GaAu2Sb (R-3m) was studied in PET-OMAD-S (machine-learned potential) (remark: doubtful: it relaxed to a cell whose proportions differ from the given one's by over 8%), where its volume equals 20.0 Å³ per atom.
ZnPbP2 (I-42d) was studied in HSE06, where its calculated band gap equals 0.56 eV.
monoclinic CsGaSe₂ (C2/c) was studied in optB88-vdW (remark: doubtful: it includes the strain energy of another functional's geometry), where its formation energy equals -1.02 eV per atom.
tetragonal LiZn₂AlO₄ (I4̄2m) was studied in evGW0@PBEsol, where its calculated smallest direct gap equals 4.989 eV.